First-principles data

Within transition-state theory on rev-vdW-DF2//r2SCAN+rVV10, the reaction [C2H3O2]* + MoCl5 → Cl* + [C2H3O2]MoCl4* at a full inhibitor layer of acetic acid (bound by AcOH + OH* → C2H3O2* + H2O; 5.7 per nm²), less one molecule per cell, on w-CoO(0001) with a bridging OH density of 5.7 × 10¹⁴ cm⁻² (Co native oxide model) (A = 1.40 nm², P = 10 Pa) (remark: not checked against measurements; from a constrained structure, not a true saddle; its electronic state is in doubt; this method nearly closes the oxide's gap; with estimated vibrations) is found to have a common logarithm of the forward reaction rate coefficient (per second, from the adsorbed state) at 400 °C of 6.4.
Within transition-state theory on rev-vdW-DF2//r2SCAN+rVV10, the reaction Mo(C6H6)2 → Mo(C6H6)* + C6H6 on non-crystalline Ta₂O₅ with 4.7 surface OH groups per square nanometer (A = 1.27 nm², P = 10 Pa) (remark: this method missed its lab check on sticking probabilities; a lower path may exist; a structure isn't fully relaxed; one patch of a glass that a learned potential made; the products lie above the transition state; the slab has a lower form; with estimated vibrations) is found to have a common logarithm of the forward reaction rate coefficient (per second, from the adsorbed state) at 250 °C of -4.8.
Within transition-state theory on optB88-vdW//r2SCAN+rVV10, the reaction O-H* + SiHCl3 → O-SiHCl2* + HCl on dried amorphous SiO2, with strained, exposed Si and 1.4 free OH per nm² (1.45 nm² cell, gas at 10 Pa) (remark: r2SCAN+rVV10 missed its lab check on sticking probabilities; a higher saddle may lie on the way; one patch of a glass that a learned potential made; the slab has a lower form; with estimated vibrations) is found to have a common logarithm of the forward reaction rate coefficient (per second, from the adsorbed state) at 250 °C of 2.4.
The reaction [C5H7O2]* + RuCpEt(CO)2 → [C5H7O2]Ru(C5H5)Et(CO)* + CO (RuCpEt(CO)2 = dicarbonyl(cyclopentadienyl)(ethyl)ruthenium) at a full inhibitor layer of acetylacetone (enol) (bound by Hacac + NH2* → C5H7O2* + NH3; 3.4 per nm²), less one molecule per cell, on amorphous Si₃N₄ surface with 4.3 NH₂ nm⁻² and 4.3 NH nm⁻² (A = 1.16 nm², P = 10 Pa) was studied in transition-state theory on rev-vdW-DF2//r2SCAN+rVV10 (remark: not checked against measurements; an unconfirmed saddle; its edge-sharing tetrahedra may be unusually reactive; one patch of a glass that a learned potential made; the slab has a lower form; with estimated vibrations), where its common logarithm of the forward reaction rate coefficient (per second, from the adsorbed state) at 250 °C equals -11.1.